Simulation summary

| formula | space group | functional | remark | energy of mixing ΔE_mix (reference states: ScIBr and LaIBr, both in space group P21/m) [meV/atom] |
|---|---|---|---|---|
| monoclinic Br4I4LaSc3 | Cm, no. 8 | r2SCAN+D3(BJ)-ATM | doubtful: the cell and its end members may not have kept one structure | 24.16 |